With r²SCAN ΔSCF on r²SCAN+rVV10 geometries, we obtain for a surface Hf atom (bonded to 6 O, and to O of the adsorbate; 1.6 Å below the adsorbate-free surface's top heavy atom) beside intact adsorbed (3-aminopropyl)triethoxysilane on hydroxylated monoclinic HfO2(-111), with 2.3 terminal OH and 2.3 bridging OH per nm² (coverage 0.76 per nm²) (remark: its lab check passed, but had no case like this; partly dissociated, with a bond stretched by over 18%; a bond of the surface opens; less sure for a transition metal in a compound) a Hf 4f7/2 core-level shift with respect to the substrate line of -0.14 eV, an initial-state term of ΔE_B(Hf 4f7/2) relative to the substrate line of -0.21 eV and a Hf 4f7/2 XPS shift due to final-state effects, measured from the substrate's own peak of 0.07 eV.